At the rev-vdW-DF2 level, a 5-atom Sn cluster on Si(100)-(2×1), with one H on each dimer atom (lowest form found, unreacted with the surface) (remark: the same calculation in r2SCAN+rVV10 missed its lab check; the intact adatom is only metastable; rests on an intact structure that is metastable against reacting with the surface) shows a per-atom dissociation energy of the supported cluster into isolated adatoms of 1.44 eV and a binding energy of one atom to the rest of the adsorbed cluster, relative to an isolated adatom (positive if bound) of 1.99 eV.
At the rev-vdW-DF2 level, Sb_3 on hydroxylated m-HfO2(-111) (2.3 terminal and 2.3 bridging OH groups per nm²) (lowest form found, unreacted with the surface) (remark: the same calculation in r2SCAN+rVV10 missed its lab check) shows a per-atom dissociation energy of the supported cluster into isolated adatoms of 1.33 eV, a binding energy of one atom to the rest of the adsorbed cluster, relative to an isolated adatom (positive if bound) of 1.72 eV and a mean adsorption energy per atom relative to free atoms (positive = exothermic) of 2.28 eV.
At the DFT (PBEsol) level, a 6-atom Bi cluster on hydroxylated α-Al2O3(0001), with 15.3 bridging OH per nm² (lowest form found, unreacted with the surface) (remark: the same calculation in r2SCAN+rVV10 missed its lab check) shows a per-atom dissociation energy of the supported cluster into isolated adatoms of 2.00 eV, a binding energy of one atom to the rest of the adsorbed cluster, relative to an isolated adatom (positive if bound) of 2.54 eV, a mean adsorption energy per atom relative to free atoms (positive = exothermic) of 2.45 eV, an E_frag (4 + 2 atoms, fragments adsorbed) of 1.23 eV and an E_frag (3 + 3 atoms, fragments adsorbed) of 2.22 eV.
At the r²SCAN+rVV10 level, 4-atom magnesium cluster on the (110) surface of tantalum (lowest form found, unreacted with the surface) (remark: this method missed its lab check; a larger cell may hold a lower, longer shape) shows a per-atom dissociation energy of the supported cluster into isolated adatoms of -0.05 eV, a binding energy of one atom to the rest of the adsorbed cluster, relative to an isolated adatom (positive if bound) of -0.05 eV, a formation energy per atom with respect to bulk metal of -0.49 eV, a mean adsorption energy per atom relative to free atoms (positive = exothermic) of 2.31 eV and an E_frag (2 + 2 atoms, fragments adsorbed) of -0.09 eV.
According to DFT (PBEsol), Fe ad-cluster of 6 atoms on a freestanding MoS2 sheet one layer thick, lacking one in 16 of its top S atoms (lowest form found, unreacted with the surface) (remark: the same calculation in r2SCAN+rVV10 missed its lab check; each separated part has a vacancy of its own) has a per-atom dissociation energy of the supported cluster into isolated adatoms of -0.03 eV and a binding energy of one atom to the rest of the adsorbed cluster, relative to an isolated adatom (positive if bound) of -0.05 eV.
According to r²SCAN+rVV10, Rh_5 cluster on the clean IrO2(110) surface (lowest form found, unreacted with the surface) (remark: this method missed its lab check; the thin slab distorts) has a per-atom dissociation energy of the supported cluster into isolated adatoms of 0.82 eV, a formation energy per atom with respect to bulk metal of 1.01 eV, a mean adsorption energy per atom relative to free atoms (positive = exothermic) of 4.77 eV and an E_frag (3 + 2 atoms, fragments adsorbed) of 1.52 eV.
According to r²SCAN+rVV10, 5-atom zinc cluster on the (111) surface of rhodium (lowest form found, unreacted with the surface) (remark: this method missed its lab check; a larger cell may hold a lower, longer shape; the slab's magnetism may be an artefact) has a per-atom dissociation energy of the supported cluster into isolated adatoms of 0.16 eV, a binding energy of one atom to the rest of the adsorbed cluster, relative to an isolated adatom (positive if bound) of 0.33 eV, a formation energy per atom with respect to bulk metal of -0.58 eV, a mean adsorption energy per atom relative to free atoms (positive = exothermic) of 2.26 eV and an E_frag (3 + 2 atoms, fragments adsorbed) of 0.39 eV.
According to DFT (PBEsol), Mn_4 cluster on the clean InP(110) surface (lowest form found, unreacted with the surface) (remark: the same calculation in r2SCAN+rVV10 missed its lab check; an atom lies within the surface; the intact adatom is only metastable; rests on an intact structure that is metastable against reacting with the surface; its magnetic state differs between methods) has a per-atom dissociation energy of the supported cluster into isolated adatoms of 0.84 eV and a binding energy of one atom to the rest of the adsorbed cluster, relative to an isolated adatom (positive if bound) of 1.62 eV.